{"formula": "Mo2Ru5", "sg": "R-3m", "xc": "PET-OMAD-S (machine-learned potential)", "lowest optical phonon at the zone centre (negative if imaginary) [cm⁻¹]": 52.92}
{"formula": "In3Se4", "sg": "R-3m", "xc": "r²SCAN", "remark": "doubtful: it includes the strain energy of another functional's geometry", "energy of formation [eV per atom]": -0.64}
{"formula": "Au6Ni5", "sg": "Immm", "xc": "MACE-MPA-0 (machine-learned potential)", "energy of formation [eV per atom]": 0.14}
{"formula": "FeNi6Cu", "sg": "P4/mmm", "xc": "DFT-LDA", "theoretical band gap [eV]": 0.00}
{"formula": "CuZn7", "sg": "Fm-3m", "xc": "GGA-PBEsol", "theoretical band gap [eV]": 0.00}
{"formula": "HgSnBi2", "sg": "P4/mmm", "xc": "DFT-LDA", "density of states within about 0.4 eV of the Fermi level [states/eV per atom]": 0.496}
{"formula": "KPbTa2O6", "sg": "Fm-3m", "case": "uniaxial strain ε = +2% along [110]", "xc": "GGA-PBEsol", "density of states within about 0.2 eV of the Fermi level [states/eV per atom]": 0.242, "energy relative to the unstrained cell [meV/atom]": 2.975, "uniaxial stress, positive in tension [GPa]": 3.815}
{"formula": "Zr7In", "sg": "Cmmm", "case": "P = 3 GPa", "xc": "GGA-PBEsol", "density of states within about 0.2 eV of the Fermi level [states/eV per atom]": 1.226}
{"formula": "C3H6N8O", "sg": "P21/c", "case": "at 1 GPa", "xc": "r²SCAN+D3(BJ)", "theoretical smallest direct gap [eV]": 3.379}
{"formula": "Pt3Pd2Cu", "sg": "P-3m1", "case": "P = 6 GPa", "xc": "DFT-LDA", "density of states within about 0.2 eV of the Fermi level [states/eV per atom]": 1.423}
{"formula": "ErNiO2", "sg": "R-3m", "xc": "MACE-MPA-0 (machine-learned potential)", "remark": "not the ground state", "shear modulus (Hill average) [GPa]": 37.48, "Young's modulus (Hill average) [GPa]": 100.7, "elastic constant C11 [GPa]": 154.9, "elastic constant C12 [GPa]": 66.13, "elastic constant C13 [GPa]": 69.86, "elastic constant C33 [GPa]": 273.0}
{"formula": "Zr8NiPtGa2", "sg": "P422", "xc": "HSE", "theoretical band gap [eV]": 0.00}